Calculated properties

neodymium dioxide in C2/m
functional: HSE06
net magnetic moment: 1.0 μB per atom

La<sub>3</sub>Al<sub>2</sub>Sn<sub>2</sub>(100) slab in Immm, 4.4 Å thin film
functional: PBEsol
work function: 3.4 eV

Ca<sub>2</sub>RhPd<sub>3</sub>Ge<sub>4</sub> in P-4m2
functional: PBEsol
elastic constant C33: 166.2 GPa
elastic constant C44: 41.96 GPa
Poisson's ratio (Hill average): 0.345

MnNa<sub>2</sub>H<sub>6</sub> in No. 225
functional: r²SCAN
formation energy: -0.2 eV per atom

Ti<sub>8</sub>Nb(001) slab in I4/mmm, 8.0 Å thin film
functional: HSE06
remark: doubtful: it includes the strain energy of another functional's geometry
surface energy: 1.8 J/m²

FeCoZn, (110)-oriented slab, thickness: approx. 10 Å
functional: r²SCAN
density of states within about 0.2 eV of the Fermi level: 0.424 states/eV per atom
spin polarisation near the Fermi level: -34.56 %
largest spin moment on one atom: 2.912 μB

MnFe<sub>2</sub>F<sub>8</sub>(101) slab in I-42m, 8.7 Å thin film
functional: r²SCAN
remark: not the ground state
mean distance to the nearest neighbour: 1.893 Å
distance between the film's outermost nuclei: 9.299 Å
shortest distance between two atoms: 1.756 Å

TiVN(11-20) slab in P3m1, 4.3 Å thin film
functional: HSE06
computed band gap: 0.0 eV

YRh2Bi2 in Pmmn, (010) surface, 4.7 Å film
functional: HSE06
remark: doubtful
density of states within about 0.2 eV of the Fermi level: 0.471 states/eV per atom

TiSn<sub>2</sub>S<sub>6</sub>, scandium replacing titanium (Sc<sub>Ti</sub>) in a sheet, 1 out of 4
functional: PBEsol
work function: 6.7 eV

hexagonal perovskite Ba<sub>5</sub>Nb<sub>4</sub>O<sub>15</sub>, tellurium replacing niobium (Te<sub>Nb</sub>) (6-fold site), 1 out of 4
functional: HSE06
computed widest gap near the Fermi level: 2.184 eV
computed gap between filled and empty levels: 1.058 eV
net spin moment of the cell: 1 μB
largest spin moment on one atom: 0.173 μB
measured: undoped Ba5Nb4O15 (layered perovskite, P-3m1): band gap = 3.85 eV

Al<sub>5</sub>PAsSb<sub>3</sub> in R3m, silicon replacing aluminum (Si<sub>Al</sub>) (next to 3 P and 1 Sb), 1 out of 20
functional: rMS-RPBEl
remark: doubtful: the moment doesn't fit the electron count, so bands are partly filled on this k-mesh
computed gap between filled and empty levels: 0.000 eV

calcium orthostannate in Pbam, molybdenum replacing calcium (Mo<sub>Ca</sub>), 1 out of 8
functional: r2SCAN+D3(BJ)-ATM
remark: doubtful: the moment doesn't fit the electron count, so bands are partly filled on this k-mesh
net spin moment of the cell: 2.694 μB
largest spin moment on one atom: 1.817 μB

VTaNbC<sub>3</sub> in P3m1, neutral missing tantalum atom (Va<sub>Ta</sub>) (site 2 of 2), 48-atom simulation cell, with respect to the elemental phases
functional: r²SCAN
formation energy: 3.9 eV

LaYMg<sub>4</sub>Cd<sub>2</sub> in P4/mmm
functional: HSE06
computed band gap: 0.0 eV

Ba3SrNb2O9 in P-3m1, Re substituting for Nb, 16.7% Re
functional: PBEsol
remark: doubtful: differences from other cells or methods may come from unequal k-meshes, smearings or other settings
largest spin moment on one atom: 0.826 μB

La<sub>6</sub>NiSn<sub>2</sub>(111) slab in Fm-3m, 17.6 Å thin film
functional: r²SCAN
surface energy: 0.7 J/m²

strontium trisulfide(100) slab in Aea2, 10.1 Å thin film
functional: PET-OMat-S (machine-learned potential)
surface energy: 0.3 J/m²

Zr<sub>6</sub>Ti<sub>12</sub>O in R-3m, neutral missing titanium atom (V<sub>Ti</sub>) (13-fold site), 38 atoms/cell
functional: r²SCAN
mean outward shift of the defect site's first shell of neighbours: 0.126 Å
largest shift of a host atom: 0.131 Å

Ta<sub>4</sub>ReMo<sub>2</sub>Ir in Pmmm
functional: r²SCAN
density: 16.42 g/cm³
mean distance to the nearest neighbour: 2.749 Å
lattice constant a: 3.221 Å
lattice constant b: 4.513 Å
lattice constant c: 9.001 Å
mean distance from Mo to its 8 nearest neighbours: 2.770 Å

Y<sub>4</sub>Cu<sub>2</sub>ZnGa in R-3m, neutral gallium antisite on the yttrium site (Ga<sub>Y</sub>) (next to 4 Cu, 1 Ga and 3 Zn), 32-atom simulation cell, with respect to the elemental phases
functional: PET-OMat-S (machine-learned potential)
formation energy: 0.5 eV

CdSe in Pmmn, As substituting for Se (site 1 of 2), 1 in 12
functional: r²SCAN
computed widest gap near the Fermi level: 0.894 eV
computed gap between filled and empty levels: 0.000 eV
measured: undoped CdSe (α, P63mc): band gap = 1.74 eV (298 K)

TiPd2In in P63/mmc, (10-10) surface, 11.4 Å film
functional: LDA
remark: doubtful: it includes the strain energy of another functional's geometry
surface energy: 2.1 J/m²

Mg<sub>4</sub>In<sub>3</sub>Ga<sub>2</sub>, (110)-oriented slab, roughly 8 angstroms thick, using the ordered phase's crystallographic axes, outermost indium atoms replaced by mercury
functional: PBEsol
work function: 3.8 eV

LiGaO2 in I-42d, (110) surface, 7.9 Å film
functional: HSE06
ionization potential: 7.3 eV

Sc<sub>2</sub>Se, (100)-oriented slab, thickness: approx. 7 Å
functional: LDA
density of states within about 0.2 eV of the Fermi level: 1.157 states/eV per atom

Cs<sub>2</sub>MnSnTe<sub>4</sub> in P-1, copper replacing manganese (Cu<sub>Mn</sub>), 1 out of 4
functional: r²SCAN
net spin moment of the cell: 16 μB
largest spin moment on one atom: 4.506 μB

TlCuTiTe<sub>3</sub>(010) slab in P2<sub>1</sub>/m, 3.9 Å thin film
functional: HSEsol
computed band gap: 1.7 eV

Hf<sub>2</sub>TaSSe<sub>5</sub>, neutral missing hafnium atom (V<sub>Hf</sub>) (next to 2 S and 4 Se) in a sheet, 27 atoms/cell
functional: PBEsol
work function: 5.6 eV

Hg3Zn3Se2S2Te2 in Cm
functional: HSE06
energy of mixing from Hg3Zn3Se4Te2 and Hg3Zn3S4Te2 in the Cm structure: -6.142 meV/atom

CaPdAu in C2/m, neutral missing palladium atom (V<sub>Pd</sub>), 36-atom simulation cell, with respect to the elemental phases
functional: PBEsol
formation energy: 1.8 eV

arsenic dioxide, bromine replacing oxygen (Br<sub>O</sub>) (site 1 of 3) in a sheet, 1 out of 16
functional: r²SCAN
net spin moment of the cell: 1 μB
largest spin moment on one atom: 0.380 μB